First-principles data

Crystal & System & Functional & Remark & ε(0/-1) above the valence band of orthorhombic-phase HfO2 [eV] \\
\hline
O_i near the o-HfO2(100)/a-SiO2 interface & 0.1 Å into the orthorhombic HfO2 from interface 1, bonded to 4 Hf at charge +1, bonded to 3 Hf at charge -2 & TASK & one site in one model; a metastable level in HSE06; the defect moves or rebonds away from this site; its depth differs with its charge; the same calculation in HSE06 missed its lab check & 2.67 \\